First-principles data

- Al1 O8 Sc1 Ta2 [P2/m], zinc substitutional on aluminum, 1-in-4 replacement: r2SCAN (remark: doubtful) net spin moment of the cell 0.320 μB, largest spin moment on one atom 0.019 μB
- Mn1 Ni2 W1 [I4/mmm], (1 0 0) slab, film 5.3 angstroms in thickness: PBEsol work function 4.58 eV
- S3 Se1 V1 W1 [P3m1], phosphorus substitutional on sulfur (site 1 of 6), 1-in-18 replacement: r²SCAN+D3(BJ) density of states within about 0.4 eV of the Fermi level 0.245 states/eV per atom, spin polarisation near the Fermi level -30.87 %, net spin moment of the cell 5.818 μB, largest spin moment on one atom 0.980 μB
- Hf9 N24 Ta2 Zr13 [P3], two widely spaced dopants: r2SCAN shortest distance between the two Ta atoms 6.305 Å
- WMo14Al [P4/mmm], neutral O interstitial, 32-atom cell: PBEsol density of states within about 0.4 eV of the Fermi level 0.578 states/eV per atom
- Hf7 N8 Pd1 [Cm], two widely spaced dopants: HSE12s (remark: doubtful: it includes the strain energy of another functional's geometry) interaction energy of the pair (negative for attraction) -0.546 eV
- Ag1 Au2 In1 [I4̄m2], (1 0 0) slab, film 6.1 angstroms in thickness: PBEsol density of states within about 0.2 eV of the Fermi level 0.387 states/eV per atom
- Mg1 Pd5 Te1 [P4/mmm]: HSE06 density of states within about 0.4 eV of the Fermi level 0.219 states/eV per atom
- Ag1 Ru1 Sc4 [P4/mmm]: r2SCAN lattice constant a 3.246 Å, lattice constant c 11.87 Å
- C3 Ge1 Si12 [Cm]: r2SCAN density of states within about 0.4 eV of the Fermi level 0.102 states/eV per atom
- Ag4 Cd1 S4 Se4 Si2 Zn1 [P1]: MACE-MPA-0 (machine-learned potential) shear modulus (Hill average) 14.86 GPa, Young's modulus (Hill average) 40.49 GPa, highest zone-centre vibration of the computed cell 465.8 cm⁻¹, energy of mixing from Ag2ZnSiS2Se2 and Ag2CdSiS2Se2 in the C2 structure 4.325 meV/atom, Poisson's ratio (Hill average) 0.362, longitudinal speed of sound in a polycrystal 3.787 km/s
- Si4 Ta3 Ti3 [C2], gallium substitutional on silicon (site 3 of 3), 1-in-12 replacement: PBEsol substitution energy 0.84 eV
- Cs1 Na1 Sb1 [I4/mmm], silicon substitutional on antimony, 1-in-10 replacement: PBEsol density of states within about 0.4 eV of the Fermi level 0.304 states/eV per atom
- CaZnAl [C2/m], Au substituting for Zn, 1 in 12: PET-OMAD-S (machine-learned potential) substitution energy -1.10 eV
- Ag5 F4 S1 [I4/m], (1 0 0) slab, film 7.8 angstroms in thickness: HSE06 theoretical band gap 0.00 eV
- CoC₄N₂H₄Cl₂ [Cmmm], ultrathin sheet, 3-layer stack: HSE06 ionization energy 6.48 eV